First-principles data

crystal; symmetry; case; method; theoretical widest band gap in the vicinity of the Fermi level [eV]; theoretical HOMO-LUMO energy gap ΔE_HL [eV]
wolframite InTaO4; P2/c; Tl substituting for In, 25% Tl; LDA; 2.768; 2.768